First-principles data

formula & space group & method & remark & enthalpy of formation [eV per atom] \\
\hline
hexagonal C2Nb3P & P63/mmc, No. 194 & GGA-PBEsol & - & -0.77 \\
trigonal GaGe5 & P-3m1, No. 164 & r²SCAN & - & 0.51 \\
rhombohedral ordered VNbMo0.5W0.5P3 & R3, No. 146 & GGA-PBEsol & - & -0.88 \\
Ca2RuH6 & Fm-3m & RPA@r2SCAN & - & -0.62 \\
cubic GeHfMg4O8 & F-43m, No. 216 & BLYP & - & -2.79 \\
Li4NBr & R-3m & HSE & - & -0.85 \\
Cd2Sn3O8 & C2/m & SOGGA & doubtful: it includes the strain energy of another functional's geometry & -1.53 \\
triclinic AlOPS3 & P1, No. 1 & HSE & - & -1.13 \\